Within TM, a neutral Si antisite on the Zn site in BaZn₂GeSi [I4mm, no. 107] (25-atom cell) is found to have a DOS near EF (about ±0.4 eV) of 0.308 states/eV per atom.